## (101)-oriented α-cristobalite SiO2 with a single-silanol surface concentration of 4.9 × 10¹⁴ cm⁻², O atom (in C4H15HfN2O3Si; bonded to H and Hf; one of 2 alike) of the adsorbed product of the step Hf-O-H* + SiH(NMe2)3 → Hf-O-SiH(NMe2)2* + HNMe2 (earlier: HfCl4 binds at O-H and loses Cl as HCl, then H2O replaces the grafted group's Cl with OH, releasing HCl (three times)), 0.61 nm⁻² coverage
PBEsol ΔSCF on r2SCAN+rVV10 geometries results
remark: its lab check passed, but had no case like this; the product may have lower forms
O 1s binding energy (referenced to the vacuum level of the adsorbate-free surface, calibrated to one measured line): 537.61 eV
O 1s CLS relative to the substrate component: -0.33 eV